BiF3 [P63/mmc] by DFT-PBEsol (remark: doubtful) -> nearest-neighbor distance averaged over all atoms 2.347 Å, minimum distance from Bi to any other atom 2.347 Å
CsMoO3 [Pm-3m], keeping the CsMoF3 lattice by DFT-PBEsol -> nearest-neighbor distance averaged over all atoms 2.318 Å, average distance from the O site to its 2 nearest neighbors 2.140 Å
SSeW, 2D form by DFT-PBE -> nearest-neighbor distance averaged over all atoms 2.466 Å, thickness d from the bottommost to the topmost atom 3.252 Å, unit-cell parameter a 3.253 Å, average distance from the W site to its 6 nearest neighbors 2.485 Å
Bi2SeTe2, 2D form by DFT-PBE -> nearest-neighbor distance averaged over all atoms 3.041 Å, thickness d from the bottommost to the topmost atom 7.424 Å, unit-cell parameter a 4.345 Å, average distance from the Bi site to its 6 nearest neighbors 3.128 Å
NbWTe3S, sheet, on the lattice of NbWSe3S by DFT-PBEsol -> nearest-neighbor distance averaged over all atoms 2.573 Å, thickness d from the bottommost to the topmost atom 3.975 Å, average distance from the Te site to its 3 nearest neighbors 2.755 Å
Ba2O6SnZr [P4/mmm] by DFT-PBEsol (remark: doubtful) -> nearest-neighbor distance averaged over all atoms 2.241 Å, average distance from the Sn site to its 6 nearest neighbors 2.070 Å
NNbTa [P4/nmm], uniaxial [110] strain of +1.6%, laterally clamped by DFT-PBEsol -> nearest-neighbor distance averaged over all atoms 2.203 Å, minimum first-shell distance around N 2.202 Å, distance from nitrogen to the furthest atom in its first coordination sphere 2.261 Å
alpha-Sn by DFT-PBEsol -> nearest-neighbor distance averaged over all atoms 2.830 Å, unit-cell parameter a 6.537 Å, average distance from the Sn site to its 4 nearest neighbors 2.830 Å; vs lab value: a = 6.49 Å (α (grey, cubic))
rutile HfO2, uniaxial [110] strain of +3%, laterally clamped by DFT-PBEsol -> nearest-neighbor distance averaged over all atoms 2.093 Å, minimum first-shell distance around Hf 2.083 Å, distance from hafnium to the furthest atom in its first coordination sphere 2.146 Å
CdMgS4Zn2 [P3m1], (0001)-plane biaxial strain: +2%, cell clamped out of plane by DFT-r2SCAN -> nearest-neighbor distance averaged over all atoms 2.402 Å, minimum first-shell distance around Zn 2.346 Å, distance from zinc to the furthest atom in its first coordination sphere 2.427 Å
GeS [R3m], -3% biaxial strain in the (0001) plane, other dimensions held by rev-vdW-DF2 -> nearest-neighbor distance averaged over all atoms 2.523 Å, minimum first-shell distance around Ge 2.523 Å, distance from germanium to the furthest atom in its first coordination sphere 2.523 Å
AlAs4In3 [P-43m], keeping the AlIn3P4 lattice by DFT-PBE -> nearest-neighbor distance averaged over all atoms 2.471 Å, average distance from the As site to its 4 nearest neighbors 2.530 Å
InGaNAs [R3m], +3% uniaxial strain along [11-20], other dimensions held by DFT-PBEsol -> nearest-neighbor distance averaged over all atoms 2.239 Å, minimum first-shell distance around In 2.173 Å, distance from indium to the furthest atom in its first coordination sphere 2.173 Å
Al4Co [Ccce], keeping the PdAl4 lattice by DFT-PBEsol -> nearest-neighbor distance averaged over all atoms 2.429 Å, average distance from the Co site to its 8 nearest neighbors 2.431 Å
Al2Be2LiZn [Pm], keeping the Be2CuZnAl2 lattice by DFT-PBE -> nearest-neighbor distance averaged over all atoms 2.310 Å, average distance from the Li site to its 11 nearest neighbors 2.529 Å
Pd4Pt2Si3 [Amm2], keeping the Pd4Ni2Si3 lattice by DFT-PBEsol -> nearest-neighbor distance averaged over all atoms 2.367 Å, average distance from the Pt site to its 4 nearest neighbors 2.350 Å
Hf4N5Ti [C2/m], +4.5% [010]/[001] shear strain by DFT-PBEsol -> nearest-neighbor distance averaged over all atoms 2.170 Å, minimum first-shell distance around Hf 2.172 Å, distance from hafnium to the furthest atom in its first coordination sphere 2.283 Å
N3NbTa2 [P-6], (0001)-plane biaxial strain: +1%, cell clamped out of plane by DFT-PBEsol -> nearest-neighbor distance averaged over all atoms 2.088 Å, minimum first-shell distance around Ta 2.046 Å, distance from tantalum to the furthest atom in its first coordination sphere 2.162 Å
InBr, sheet by DFT-PBE -> nearest-neighbor distance averaged over all atoms 3.023 Å, thickness d from the bottommost to the topmost atom 3.420 Å, unit-cell parameter a 4.657 Å, average distance from the Br site to its 5 nearest neighbors 3.258 Å
CdGa4O8Zn [C2/m], (001)-plane biaxial strain: +1%, cell clamped out of plane by DFT-PBE -> nearest-neighbor distance averaged over all atoms 1.974 Å, minimum first-shell distance around Zn 2.123 Å, distance from zinc to the furthest atom in its first coordination sphere 2.207 Å
YPtZn [I4mm], +1.5% shear strain between [001] and [100] by DFT-PBEsol -> nearest-neighbor distance averaged over all atoms 2.777 Å, minimum first-shell distance around Y 2.820 Å, distance from yttrium to the furthest atom in its first coordination sphere 3.017 Å
C2NbSi [P3m1], (0001)-plane biaxial strain: +1.6%, cell clamped out of plane by DFT-PBE -> nearest-neighbor distance averaged over all atoms 1.988 Å, minimum first-shell distance around C 1.909 Å, distance from carbon to the furthest atom in its first coordination sphere 2.176 Å
BeLa3PS4 [P-43m], (111)-plane biaxial strain: +3.6%, cell clamped out of plane by DFT-PBEsol -> nearest-neighbor distance averaged over all atoms 2.491 Å, minimum first-shell distance around S 2.116 Å, distance from sulfur to the furthest atom in its first coordination sphere 2.143 Å
MgO, uniaxial [110] strain of +1.5%, laterally clamped by DFT-PBE -> nearest-neighbor distance averaged over all atoms 2.123 Å, minimum first-shell distance around O 2.123 Å, distance from oxygen to the furthest atom in its first coordination sphere 2.139 Å